DFT results

Formula	System	Theory	Result
gas-phase ligand-exchange TS for PtCl2(CO)2 + SiH(CH3)3 → PtHCl(CO)2 + SiCl(CH3)3	singlet pathway	ωB97X-D3(BJ)	length of the forming Si–Cl bond 2.89 angstrom; Mayer bond order (MBO) of the Si–Cl bond being formed 0.26
gaseous SiCl3(NSi2H6)	NSi2H6: disilylamido	PBE0-D3(BJ)	R(Si-Cl), central atom-ligand 2.036 angstrom; R(Si-N), central atom-ligand 1.691 angstrom; intrinsic atomic orbital charge on the central Si 1.24 e; net atomic charge of the central silicon atom by Bader partitioning 3.02 e
insertion reaction SiCl4 + SiCl2 → Si2Cl6 in the gas phase	-	ωB97X-D3(BJ)	r_Si–Cl (broken bond, product geometry) 3.54 angstrom; MBO of the broken Si–Cl bond in the product 0.03; Si-Si distance (new bond in the product) 2.31 Å; Si-Si Mayer bond order (new bond in the product) 0.90; length of the newly formed Si–Cl bond in the product 2.03 angstrom; MBO of the newly formed Si–Cl bond in the product 1.23
transition state of the gas-phase ligand exchange WO2Cl2 + SiH3N(CH3)2 → WO2(N(CH3)2)Cl + SiH3Cl	singlet pathway	ωB97X-D3(BJ)	length of the forming Si–Cl bond 2.14 angstrom; Mayer bond order (MBO) of the Si–Cl bond being formed 0.89
gaseous SiCl2Br	name: bromodichlorosilyl radical	ωB97X-D3(BJ)	distance from central Si to ligand Cl 2.040 angstrom; Si–Br distance 2.202 angstrom; Br–Si–Cl valence angle 110 degrees; ∠Cl–Si–Cl 109 degrees
ligand-exchange channel leading from Si(CH3)3(N(CH3)2) + AlCl3 to SiCl(CH3)2(N(CH3)2) + Al(CH3)Cl2 in the gas phase	-	ωB97X-D3(BJ)	new Si–Cl bond length in the first product 2.09 angstrom; Mayer bond order of the first product's new silicon–chlorine bond 1.10; Hirshfeld partial charge on the Si atom of the first product 0.40 e; Al-C bond length in the second product (bond formed by the reaction) 1.93 angstrom; second-product Mayer bond order for the newly created Al–C bond 1.13; Hirshfeld charge on Al in the second product 0.56 e
gas-phase reaction SiCl3(CH2CH2CH3) + B(OH)(OSiH3)2 → SiCl2(CH2CH2CH3)(OB(OSiH3)2) + HCl	second reactant: a molecular model of boron's hydroxyl; surface modeled: silica	ωB97X-D3(BJ)	length of the reacting Si–Cl bond in the first reactant 2.04 angstrom; first-reactant Mayer bond order for the Si–Cl bond that undergoes reaction 1.20; first reactant's Hirshfeld charge on silicon 0.36 e; r(H-O) for the reacting bond of reactant 2 0.96 angstrom; Mayer bond order in reactant 2 of the H–O bond involved in the reaction 0.91
the gas-phase reaction SiCl(CH3)3 + cyclo[NHSiH2NHSiH2] → Si(CH3)3(NHSiH2NHSiH2Cl)	second reactant: a molecular model of a silazane ring of two Si; surface modeled: silicon nitride	ωB97X-D3(BJ)	length of the reacting Si–Cl bond in the first reactant 2.08 angstrom; first-reactant Mayer bond order for the Si–Cl bond that undergoes reaction 1.09; first reactant's Hirshfeld charge on silicon 0.39 e
the gas-phase protolysis SiHCl3 + HI → SiHCl2I + HCl	-	ωB97X-D3(BJ)	length of the reacting Si–Cl bond in the first reactant 2.03 angstrom; first-reactant Mayer bond order for the Si–Cl bond that undergoes reaction 1.22; first reactant's Hirshfeld charge on silicon 0.35 e; r(H-I) for the reacting bond of reactant 2 1.61 angstrom; Mayer bond order in reactant 2 of the H–I bond involved in the reaction 0.99
gas-phase TS connecting the reactants SiCl(CH3)3 and cyclo[OSiH2OSiH2OSiH2OSiH2] with the product Si(CH3)3(OSiH2OSiH2OSiH2OSiH2Cl)	singlet path; second reactant: a molecular model of a siloxane ring of four Si; surface modeled: silica	ωB97X-D3(BJ)	length of the forming Si–Cl bond 3.00 angstrom; Mayer bond order (MBO) of the Si–Cl bond being formed 0.14
gas-phase ligand-exchange TS for PtCl2(CO)2 + SiH2Cl2 → PtHCl(CO)2 + SiHCl3	singlet pathway	ωB97X-D3(BJ)	length of the forming Si–Cl bond 2.50 angstrom; Mayer bond order (MBO) of the Si–Cl bond being formed 0.50
gaseous SiCl2(NHMe2)	-	PBE0-D3(BJ)	R(Si-Cl), central atom-ligand 2.150 angstrom; R(Si-N), central atom-ligand 2.027 angstrom; intrinsic atomic orbital charge on the central Si 0.48 e; net atomic charge of the central silicon atom by Bader partitioning 1.52 e
gaseous SiCl2(OH)⁺	singlet, cation of: dichloro(hydroxo)silicon	ωB97X-D3(BJ)	distance from central Si to ligand Cl 1.938 angstrom; Si–O distance 1.566 angstrom; ∠Cl–Si–Cl 121 degrees; smallest Cl–Si–O bond angle 117 degrees; maximum Cl-Si-O angle 122 degrees
gas-phase abstraction pathway from SiHCl3 + CH3 to SiHCl2 + CH3Cl	-	ωB97X-D3(BJ)	length of the reacting Si–Cl bond in the first reactant 2.03 angstrom; first-reactant Mayer bond order for the Si–Cl bond that undergoes reaction 1.22; first reactant's Hirshfeld charge on silicon 0.35 e
reactant complex of the gas-phase oxidative addition IrCp(CO) + SiH2Cl2 → Ir(SiH2Cl)CpCl(CO)	spin triplet	ωB97X-D3(BJ)	d(Si–Cl) for the bond broken by the reaction 2.24 angstrom; Si-Cl Mayer bond order (bond broken by the reaction) 0.80; Ir-Si internuclear distance for the bond formed in going from reactants to products 2.37 angstrom; Ir–Si Mayer BO (bond made in the reaction) 0.68; Ir-Cl internuclear distance for the bond formed in going from reactants to products 2.86 angstrom; Ir–Cl Mayer BO (bond made in the reaction) 0.25
gas-phase adduct of MoCl4 with Si2H6 preceding the silylation step that forms Mo(SiH3)Cl3 and SiH3Cl	spin triplet	ωB97X-D3(BJ)	Si-Cl internuclear distance for the bond formed in going from reactants to products 3.44 angstrom; Si–Cl Mayer BO (bond made in the reaction) 0.02